Au₃Cu₅Sb₈ (#164), -2% biaxial strain in the (0001) plane by PBEsol => calculated bandgap 0.00 eV
Au₂ZnSiSe₄ (#82) by LDA => calculated bandgap 0.00 eV
CdZn₂O₃ (#119), +1.5% biaxial strain in the (001) plane, other dimensions held by HSE06@PBE => calculated bandgap 1.70 eV
Hf₃VO₈ (#115), at 6 GPa by PBEsol => calculated bandgap 0.00 eV
MnFe2Pt (Pmm2), +3% uniaxial strain along [010], other dimensions held by LDA => calculated bandgap 0.00 eV
beta-gallium monosulfide by GW (G₀W₀@PBE) => calculated bandgap 2.38 eV [experimental value: band gap 2.5 eV]
ordered GaAs₀.₂₅Sb₀.₇₅ (#38), +1% uniaxial strain along [010], other dimensions held by PBE => calculated bandgap 0.00 eV [experimental value: unstrained GaAs0.25Sb0.75 (alloy, F-43m): band gap 0.68 eV (polycrystal, 300 K, optical)]
LiO₄I (#88) by PBEsol => calculated bandgap 2.04 eV